Computed values

DFT (PBEsol) predicts that In4Al4N2As5P (Cm) has a ΔHf of -0.25 eV atom⁻¹.
DFT (LDA) predicts that ZnCd₅Se₃Te₂S (Pm) (remark: doubtful: it includes the strain energy of another functional's geometry) has a ZnCd₅Se₃Te₃–ZnCd₅Se₃S₃ mixing energy (Pm endmembers as reference) of 4.429 meV per atom.
DFT (r2SCAN) predicts that the (001) face of CsAuTe₂Se (C2/c) (11.4 Å film) has an E_vac − E_CBM of 3.72 eV.
hybrid DFT (HSE06) predicts that the neutral F interstitial in ScIn₂Ga₂N₅ (R3m) (30-atom cell, from the pure elements) (remark: doubtful: it includes the strain energy of another functional's geometry) has an E_form of 0.30 eV.
MACE-MPA-0 (machine-learned potential) gives Ca₄Mg₂Co₃Rh (C2) a V/N of 21.8 A^3/atom.
DFT (r2SCAN) gives the (101) surface of ZnAl2Se4 (I-42m) (4.9 Å film) an E_vac − E_CBM of 4.74 eV.
PBEsol+D3 gives Mg₂Ge₂PSb₃ (C2) a ΔHf of -0.08 eV atom⁻¹.
hybrid DFT (HSE06) gives Se substituting for Be in β-beryllium monoxide (3.12% Se) a unit-cell parameter a of 4.672 Å, a lattice parameter c of 2.691 Å, an average distance from the impurity site to the 4 nearest atoms of 2.118 Å and a volumetric strain based on volume per atom of 3.562 %.
hybrid DFT (HSE06) predicts that O substituting for Cl (4-fold site) in rubidium silver bismuth chloride (Rb₂AgBiCl₆) (I4/m) (1 in 18) (remark: doubtful) has a computed width of the largest electronic gap close to EF of 2.530 eV.
r2SCAN+SOC predicts that the (100) face of LaPd₂SbP (P4/nmm) (8.9 Å film) has a computed band gap Eg of 0.00 eV.
MS-B86bl gives the (100) surface of LaRhPdSi2 (I-4m2) (8.3 Å film) an electronic density of states near the Fermi level (within about 0.2 eV) of 0.472 states/eV per atom.
TASK predicts that Lu substituting for Sc (site 3 of 3) in Sc5AsTe5 (C2/m) (1 in 20) has an electronic density of states near the Fermi level (within about 0.4 eV) of 0.374 states/eV per atom.
DFT (r2SCAN) gives TiTaNi₂AlSi₃ (Pmm2) a theoretical density of 7.064 g cm⁻³, an average nearest-neighbour interatomic distance of 2.474 Å, a unit-cell parameter a of 3.530 Å, a b lattice parameter of 3.649 Å, a lattice parameter c of 8.348 Å and an average distance from Al to its 12 nearest neighbors of 2.784 Å.
DFT (r2SCAN) predicts that Ba2SiSe3S (P21) has a Ba₂SiSe₄–Ba₂SiS₄ mixing energy (P21/m endmembers as reference) of -5.387 meV per atom.
hybrid DFT (HSE06) predicts that BaMn₂Bi₂ (I4/mmm) (remark: not the ground state) has a computed band gap Eg of 0.00 eV.
optB88-vdW predicts that the (110) face of W₅Mo (C2/m) (9.0 Å film) has a vacuum work function of 4.26 eV.
PBEsol+DMFT gives Fe substituting for Mn in CrB-type manganese monoboride (1 in 12) a largest screened d-shell local moment in the paramagnetic phase of 1.382 μB and a largest instantaneous d-shell magnetic moment of 2.292 μB.
HISS+SOC predicts that the (010) face of Rb₂CdSbH (P2₁/m) (9.4 Å film) has a computed band gap Eg of 1.75 eV.
rMS-RPBEl predicts that a neutral Ba monovacancy in Ba₄Sb₃ (I-43d) (28-atom cell) has an electronic density of states near the Fermi level (within about 0.4 eV) of 0.994 states/eV per atom.
r2SCAN+D3(BJ)-ATM predicts that CuP₄ (P2₁/c) has an electronic density of states near the Fermi level (within about 0.2 eV) of 0.325 states/eV per atom.
DFT (r2SCAN) predicts that Si substituting for Ge in Yb₂SnGe₂ (P4/mbm) (1 in 12) has a unit-cell parameter a of 7.335 Å, a lattice parameter c of 4.281 Å, a d_avg (doped site to nearest atom) of 2.429 Å and a volumetric strain based on volume per atom of -0.461 %.
DFT (PBEsol) gives the (110) face of zircon-type holmium(III) phosphate (4.9 Å film) an average nearest-neighbour interatomic distance of 1.668 Å, a slab thickness between the outermost nuclei of 4.256 Å and a separation of the closest pair of atoms of 1.533 Å.
DFT (r2SCAN) predicts that the (100) face of Ag₂CuSbSe₄ (I-42m) (8.6 Å film) has a vacuum work function of 5.08 eV.
DFT (r2SCAN) gives the (010) face of YSc₂CuAl₃Ge₂ (Amm2) (5.9 Å film) an electronic density of states near the Fermi level (within about 0.2 eV) of 0.228 states/eV per atom.